| compound | symmetry | functional | total energy with respect to the Pmn21 structure [meV per atom] |
|---|---|---|---|
| BeZnSe2 | Pmc21 | PBEsol+D3 | 1.01 |